Q: What does r²SCAN+U give for alpha-copper(I) gallium oxide?
A: The crystal density is 6.28 g/cm3 and the decomposition energy (negative if stable) is -27 meV/atom.
As measured, it has a density of 6.034 g/cm³ (X-ray).

Task: estimate the DFT (PBEsol) result for HgTaO3 (P41212).
Answer: incompressibility 112 GPa

Q: What does HSE06 hybrid DFT give for Al1 Bi1 Na1 Sb3 (#62)?
A: The calculated direct band gap is 0.65 eV.

Q: What does r²SCANh give for Ag1 La1 O6 Ti2 (#146)?
A: The electronic part of the relative permittivity (ε_el) is 5.80, the lowest optical phonon frequency at Γ is 43 cm⁻¹ and the maximum phonon frequency ω_max at Γ (with NAC) is 836 cm⁻¹.

Task: estimate the r2SCAN meta-GGA result for rubidium aluminate (#61) (temperature: 300).
Answer: 4-phonon to total scattering rate ratio for heat-carrying modes (phonon BTE, r2SCAN, 300 K) 19.5 % and phonon MFP at 50% of cumulative κ_L at 300 K from the Boltzmann transport equation with r2SCAN 1.5 nm

Task: estimate the r²SCAN+rVV10, from the optical spectrum result for La1 Sc1 Te6 (#59).
Answer: Drude plasma frequency 5.92 eV

Q: What does r2SCAN meta-GGA give for Ba3 O9 Y4 (#146)?
A: The V/N is 17.0 A^3/atom.

Task: estimate the DFT (PBEsol) result for O5 Pt2 Zn1 (#31).
Answer: crystal density 10.28 g/cm3 and decomposition energy (negative if stable) 15 meV/atom

Task: estimate the r2SCAN meta-GGA result for O9 Y2 Zr3 (#2).
Answer: crystal density 5.66 g/cm3, decomposition energy (negative if stable) 7 meV/atom and cohesive energy per atom 7.43 eV atom⁻¹

Q: What does r2SCAN meta-GGA give for the (210) surface of Au1 In1 Ti1 (#216)?
A: The surface energy per unit area is 1.50 J/m2.

Task: estimate the strained cells' stresses (r²SCAN) result for Hg1 Sb3 Zn2 (#14) (temperature: 600, bands: hse06, carriers: holes, doping: 19).
Answer: longitudinal modulus used as AMSET input 82 GPa

Q: What does r²SCAN+U give for lead nickel vanadate (#110)?
A: The calculated band gap E_g is 3.14 eV.

Task: estimate the r²SCAN+DMFT at 600 K with a fixed double counting, paramagnetic, with an assumed rate for phonons result for Fe2 Ga6 Ru9 Ta1 (#162) (double counting: fixed, bands: r2scan, kelvin: 600).
Answer: DMFT-calculated specific electrical resistance at 600 K 154 μΩ·cm

Q: What does r2SCAN meta-GGA give for Ga2TaNb3O12 (Cmmm)?
A: The G is 113 GPa and the tensile modulus is 293 GPa.

Q: What does r2SCAN meta-GGA give for Sc18C2O6N9H (Pmmm)?
A: The net spin moment is 0.00 μ_B/atom.

Q: What does an independent-particle absorption spectrum (r²SCAN, shifted to HSE06's gap) give for γ-GaSe (R3m)?
A: The calculated absorption onset offset E_onset − E_g is 0.34 eV, the refractive-index anisotropy at 589 nm is 0.050 and the index of refraction n for 589 nm light is 2.93.
As measured, GaSe (hexagonal, P-6m2) has a size of the birefringence of 0.34 (approximate). As measured, GaSe (phase not stated) has a refractive index of 3 (at 514 nm).